First-principles data

Li₂Hg (#191)
functional: r²SCAN
bandwidth of hyperbolic dispersion: 0.23 eV
C*ab: 1
perceptual lightness L*: 94
redness (a*): 0.00
b* (yellowness/blueness): 1
smallest eigenvalue of the plasma frequency tensor: 6.64 eV

BaSn₂I₆ (#166)
functional: r2SCAN+rVV10, averaged at 300 K
mean hole effective mass mh*: 1.57 mₑ

Ti₂Mn₃PtC (#123)
functional: r²SCAN
V/N: 14 Å^3/atom

ZnTe (F-43m)
functional: r²SCAN
hole effective mass in the heaviest direction: 0.503 mₑ
VB1–VB2 splitting at the VBM: 0.00 eV
observed: hole mass 0.6 m_e (zincblende)

CsNi₂As₂ (#139)
functional: r2SCAN+rVV10
ρ: 5.95 g/cm3

HoCuAgIn (#129)
functional: r²SCAN
ρ: 9.78 g/cm3
decomposition energy (negative if stable): 23 meV atom⁻¹
electronic density of states at the Fermi level N(EF): 0.32 per eV per atom

HfSe2S (P21/m)
functional: a calculation of effective masses (r2SCAN on HSE06+D3's structure, without spin-orbit coupling)
magnitude of the exchange splitting of the valence band edge: 0.00 eV

SbPO₄ (#11)
functional: r2SCAN+rVV10
calculated band gap Eg: 4.6 eV

Nd3AlN (Pm-3m)
functional: r2SCAN+rVV10
ρ: 6.38 g/cm3
decomposition energy (negative if stable): -59 meV atom⁻¹
electronic density of states at the Fermi level N(EF): 0.36 per eV per atom

MgCu2-type LuAl₂
functional: r²SCAN
magnetic moment per atom: 0.0 Bohr magnetons per atom

MgTaN₂ (#194)
functional: r²SCAN
photon-energy span of the optically clear window above the lowest-lying plasmon mode: 1.35 eV
bandwidth of hyperbolic dispersion: 0.12 eV
C*ab: 5
perceptual lightness L*: 58
redness (a*): -4
b* (yellowness/blueness): -3

KPtTl (#62)
functional: isotropic Eliashberg theory in PBEsol
isotropic Eliashberg Tc: 0.0 K

ZrTi₂S₆ (#12)
functional: r2SCAN, of the electrons alone, at long wavelengths
birefringence: 1.278
refractive index (RI): 3.500

MgIr₂Si₂ (#139)
functional: GGA-PBEsol
magnetic moment per atom: 0.0 Bohr magnetons per atom

CsGeBr₃ (#38)
functional: r2SCAN+rVV10
calculated minimum direct energy gap: 0.97 eV

Ti₆RuBi₂ (#189)
functional: r²SCAN
V/N: 19 Å^3/atom